[RPBE//r²SCAN+rVV10] Si(100)-(2×1) with one OH and one H on each dimer, all OH on the same side of the dimer row, etch step (*Si)2(*SiH)Si(OH) + HF(g) + HF(g) → (*Si)2(*SiH)SiF + HF(g) + H2O(g) (HF replacing OH, with a second HF as the proton's relay), 1.18 nm² surface cell (remark: r2SCAN+rVV10 missed its lab check on barriers; a barrierless path may exist; a higher saddle may lie on the way; the saddle covers only a later part of the step): activation barrier (from the adsorbed state) = 0.68 eV, transition-state energy (relative to the separated reactants) = 0.02 eV, overall barrier (largest rise from any state to a later one, desorption included) = 0.68 eV